r²SCAN-D4//ωB97X-D3(BJ) gives gaseous Ni(PH3) (name: (phosphine)nickel) (remark: not checked against measurements; another form is lower in this method) a vertical detachment energy (VDE) of the anion as a loosely bound fragment complex of 1.20 eV.
CCSD(T)//ωB97X-D3(BJ) gives gaseous TiCl3(NMe2) (name: trichloro(dimethylamido)titanium) (remark: not checked against measurements; a large triples correction) a vertical detachment energy of the anion of 2.33 eV.